| Compound | Space group | Functional | Remark | Energy of mixing ΔE$_{mix}$ (reference states: Sr$_{2}$Bi and La$_{2}$Bi, both in space group I4/mmm) [meV atom⁻¹] |
|---|---|---|---|---|
| SrLaBi intermetallic | Imm2 | vdW-DF | doubtful: it includes the strain energy of another functional's geometry | 93.50 |